Formula; Symmetry; System; Theory; ¹⁴N nuclear quadrupole coupling constant [MHz]; Voronoi spin population of the atom [electrons]
beta-silicon nitride; -; silicon–nitrogen divacancy (V_{Si}–V_{N}), charge +1, spin 1, on the N site with 3 Si at a mean 1.73 Å, about C1 symmetry, nucleus: N with 2 Si at 1.71 to 1.72 Å, 3.02 Å from the atom with the most spin; r2SCAN on HSE06 geometries; 4.15; 0.731
wurtzite gallium nitride; -; Ge substitutional on N (Ge_{N}), charge +2, spin 3/2, about C3v symmetry, nucleus: N with 4 Ga at 1.90 to 1.97 Å, 3.2 Å from the atom with the most spin, mean of 3 alike; r2SCAN on HSE06 geometries; 0.55; 0.093
wurtzite aluminum nitride; P6_3mc; B substitutional on Al (B_{Al}), charge +1, spin 1/2, about Cs symmetry, nucleus: N with 1 B at 1.53 Å and 3 Al at 1.95 to 1.99 Å, 3.18 Å from the atom with the most spin; r2SCAN on HSE06 geometries; -1.28; 0.021